First-principles data

| Formula | Symmetry | System | Method | Result |
|---|---|---|---|---|
| In$_{2}$Mg$_{6}$La | P4/mmm, #123 | - | PET-OMat-S (machine-learned potential) | lowest optical phonon at the zone centre (negative if imaginary) 57.25 cm⁻¹ |
| delafossite CuGaO2 | R-3m | - | DFT-PBEsol | lowest optical phonon at the zone centre (negative if imaginary) 130.5 cm⁻¹; mean electronic relative permittivity 6.044; long-wavelength refractive index (mean over directions) 2.458; birefringence (extraordinary less ordinary index) -0.305 |
| Nb2Pt | I4/mcm | - | AM05 | lowest optical phonon at the zone centre (negative if imaginary) 88.72 cm⁻¹ |
| Al$_{4}$PNSb$_{2}$ | P$\bar{4}$m2, #115 | - | DFT (LDA) | lowest optical phonon at the zone centre (negative if imaginary) 54.36 cm⁻¹ |
| Hg$_{2}$PbMgS$_{4}$ | I$\bar{4}$2m, #121 | - | PET-OMAD-S (machine-learned potential) | lowest optical phonon at the zone centre (negative if imaginary) 19.98 cm⁻¹ |
| Zr2TaIr | P42/mmc | - | PET-MAD-S 1.6 (machine-learned potential) | lowest optical phonon at the zone centre (negative if imaginary) 76.07 cm⁻¹ |
| Pd$_{4}$Nb | I4/m, #87 | -0.5% biaxial strain in the (001) plane | hybrid DFT (HSE06) | lowest optical phonon at the zone centre (negative if imaginary) 130.0 cm⁻¹ |
| Sr2Bi2O2S3 | C2/m | - | MACE-MPA-0+D3(BJ) (machine-learned potential) | lowest optical phonon at the zone centre (negative if imaginary) 55.99 cm⁻¹ |
| MoIrGeSi | P4mm | - | DFT-PBEsol | lowest optical phonon at the zone centre (negative if imaginary) 66.25 cm⁻¹; resistivity from phonons at 300 K (in the basal plane) 28.10 μΩ cm; resistivity from phonons at 300 K (along c) 30.25 μΩ cm; electron-phonon coupling constant λ 0.963; electrons' mean free path at 300 K 2.956 nm |
| Ti$_{2}$GeSi$_{2}$ | Immm, #71 | - | hybrid DFT (HSE06) | lowest optical phonon at the zone centre (negative if imaginary) 64.23 cm⁻¹ |
| NaAg3ZrTe4 | P-43m | - | DFT (r2SCAN) | lowest optical phonon at the zone centre (negative if imaginary) 34.81 cm⁻¹; mean electronic relative permittivity 6.035; long-wavelength refractive index (mean over directions) 2.457; birefringence (extraordinary less ordinary index) 0.000 |
| tetragonal YC$_{2}$ | - | -2% uniaxial strain along [110] | HISS | lowest optical phonon at the zone centre (negative if imaginary) 326.5 cm⁻¹ |
| Ge2RuNbO6 | R3 | - | r²SCAN+rVV10 | lowest optical phonon at the zone centre (negative if imaginary) -248.8 cm⁻¹ |
| AlB$_{3}$P$_{2}$As$_{2}$ | P3m1, #156 | +2% biaxial strain in the (0001) plane | PET-OMat-S (machine-learned potential) | lowest optical phonon at the zone centre (negative if imaginary) 68.86 cm⁻¹ |
| Cu2ZnIn2Se5 | Cm | - | DFT-PBEsol | lowest optical phonon at the zone centre (negative if imaginary) 41.38 cm⁻¹ |
| AlTi$_{2}$TaB$_{8}$ | P6/mmm, #191 | - | PET-OMAD-S (machine-learned potential) | lowest optical phonon at the zone centre (negative if imaginary) 131.5 cm⁻¹ |